DFT results

- ordered In0.5Ga0.5S0.5Se0.5 (Pmn21): DFT-PBEsol atomic volume 22.6 A^3/atom